Computed values

compound	space group	method	result
Ag$_2$CuGaS$_4$	I$\bar{4}$, no. 82	DFT-r2SCAN	resistivity times mean free path along worst axis 22.7 ×10⁻¹⁶ Ω m²; spin polarisation of current 1 %
ErMn$_2$Ge$_2$	I4/mmm, no. 139	DFT-r2SCAN	resistivity times mean free path along worst axis 36.6 ×10⁻¹⁶ Ω m²